Simulation summary

Compound, Space group, System, Method, Calculated bandgap energy [eV]
NiAuIn2, -, "(11-20)-oriented film, about 8 Å thick, with tin in place of the outermost indium", GGA-PBEsol, 0.00
Ir3Rh, "I4/mmm, no. 139", -, HSE06, 0.00
Sc2FeAg, P4/mmm, -, LDA, 0.00
CsUO3Cl, "P21/m, no. 11", -, HISS, 4.74
Au4Ag3(110) surface, "Immm, no. 71", 11.7 Å thick film, HSE06, 0.00
Sc4Ni2ZnGa, "R-3m, no. 166", -, HSEsol, 0.00
GaAl4N5, "Imm2, no. 44", -, HSE06, 4.39
AuCuF6(010) surface, "P21/c, no. 14", 5.5 Å thick film, HSE06, 1.71
PdAuCuSn2, -, "(11-20) film, about 9 Å thick (on the ordered crystal's own axes), with Bi for the outermost Sn", BEEF-vdW, 0.00
Sc4HfAl2(0001) surface, "R-3m, no. 166", 7.3 Å thick film, r²SCAN+SOC, 0.00
K2Sn3Te5, C2/m, "(100) surface, 20.4 Å film", HSE06, 0.53
RbI3, "Pnma, no. 62", -, HISS, 3.18